Simulation summary

B incorporated on the C sublattice (B_C) (next to 3 Mo and 3 Ta) in trigonal MoTa3C2 [No. 156] (1-in-8 replacement) was studied in rev-vdW-DF2, where its N(E) within ~0.4 eV of E_F equals 0.338 states/eV per atom.

Pb substituting for Ti in AlB2-type TiB2 [P6/mmm] (12.5% Pb) was studied in mBEEF, where its N(E) within ~0.4 eV of E_F equals 0.221 states/eV per atom.

A (001) slab of monoclinic Ni7Co2Fe3 [No. 5] (thickness t = 12.1 Å) was studied in GGA-PBEsol, where its net magnetization equals 1.3 Bohr magnetons per atom.

Within SOGGA, a (110) slab of tetragonal IrCr5 [No. 123] (thickness t = 6.0 Å) (remark: doubtful: it includes the strain energy of another functional's geometry) is found to have a surface energy σ of 3.5 J/m^2.

Within GGA-PBEsol, cubic VCsCl6 [No. 216] is found to have a bulk elastic modulus of 6 GPa.

Within GGA-PBEsol, the (101) surface of NiGe4 [P4/nbm] (3.8 Å film) is found to have a work function φ of 4.8 eV.

Within LDA, Y substituting for Hf in HfGeO4 [P4/nbm] (1 in 8) (remark: doubtful: the moment doesn't fit the electron count, so bands are partly filled on this k-mesh) is found to have a total spin moment per cell of 0.875 μ_B and a largest single-site spin moment (m_max) of 0.035 μ_B.

Within r²SCAN, trigonal CuLiNaF6 [No. 149] is found to have a N(E) within ~0.2 eV of E_F of 0.586 states/eV per atom, a spin polarisation of the electronic states near the Fermi level of 100 % and a largest single-site spin moment (m_max) of 0.640 μ_B.

monoclinic Co6Fe2Sc5Zr3 [No. 5] was studied in PBEsol+DMFT, where its largest paramagnetic-state d-shell local moment at long times equals 0.342 μ_B, its largest instantaneous d-electron local moment equals 1.696 μ_B and its m*/m_band equals 1.620.

The (110) surface of Rh3PtAl4 [P4/mmm] (8.3 Å film) was studied in r²SCAN, where its work function φ equals 4.9 eV.

Within r²SCAN, a neutral Pd interstitial (Pd_i) in rhombohedral Pd2Te3 [No. 166] (35-atom host supercell) is found to have a N(E) within ~0.4 eV of E_F of 0.516 states/eV per atom.

A (100) slab of tetragonal InPd7Sb2 [No. 139] (thickness t = 6.0 Å) was studied in HSE06 (remark: doubtful: it includes the strain energy of another functional's geometry), where its surface energy σ equals 1.1 J/m^2.